Computed values

aqueous reaction Si(NHSiH₃)₂(NH₂)-NHSiH₃ + H₂PO₄⁻ (Si–N scission, SiN_x cluster model), 3 extra explicit H2O, [etchant] = 1 M, associative pathway / ωB97M-V/SMD//B3LYP-D4 (remark: this method missed its lab check; ωB97M-V's Si-N barriers are far below those from measured etch rates) / Gibbs free energy of activation ΔG‡ at 25 °C for the greatest climb from the reactants or any previously reached minimum: 37.0 kJ/mol / log10 of the pseudo-first-order Eyring rate constant per bond in s⁻¹ at 25 °C and 1 mol/L etchant: 6.3 / log k2 (Eyring, per bond, k2 in M⁻¹ s⁻¹, 25 °C, infinite dilution): 6.3